First-principles data

When a MgPdIn(211) slab (F-43m) is calculated with DFT-r2SCAN, the surface energy σ is 0.91 J m⁻².
When a Mg3Ni2(01-12) slab (P-3m1) (no spin) is calculated with DFT-r2SCAN, the surface energy σ is 1.09 J m⁻².
When the (211) surface of Ga2GeTe (I-42d) is calculated with r2SCAN+rVV10, the surface energy σ is 0.76 J m⁻².
When the (114) surface of ZnCN2 (I-42d) is calculated with DFT-r2SCAN, the surface energy σ is 0.91 J m⁻².
We ran DFT-r2SCAN on a Hf2TaSi2(111) slab (P4/mbm) and found that its surface energy σ is 2.47 J m⁻².
We ran DFT (LDA) on a Sb7Te(10-12) slab (P3m1) and found that its surface energy σ is 0.29 J m⁻².
We ran DFT-r2SCAN on the (101) surface of YAu3 (Pmmn) and found that its surface energy σ is 0.97 J m⁻².
We ran r2SCAN+rVV10 on the (211) surface of CdZn3Ga4Sb4Te4 (Cm) and found that its surface energy σ is 0.55 J m⁻².
We ran DFT-r2SCAN on a CoGa2Al6(11-20) slab (P-62m) (no spin) and found that its surface energy σ is 1.25 J m⁻².
When a Rb2ZnH4(001) slab (Pnma) is calculated with DFT-r2SCAN, the surface energy σ is 0.21 J m⁻².
When a gamma-MoC(10-10) slab (P-6m2) is calculated with DFT (LDA), the surface energy σ is 3.43 J m⁻².
We ran DFT-r2SCAN on a CsLaIr4Si4(001) slab (P4/mmm) and found that its surface energy σ is 0.35 J m⁻².
When the (10-2) surface of MgMo6Se8 (P-1) is calculated with DFT-r2SCAN, the surface energy σ is 0.41 J m⁻².
We ran DFT (LDA) on a MoTe(52-70) slab (P6_3/m) and found that its surface energy σ is 0.05 J m⁻².
When a spinel LiNi2O4(100) slab is calculated with DFT-r2SCAN (remark: perhaps lowered by a distortion), the surface energy σ is 0.95 J m⁻².
We ran r2SCAN+U on the (10-14) surface of CoAl3O6 (R3) (no spin) (remark: may be polar) and found that its surface energy σ is 2.47 J m⁻².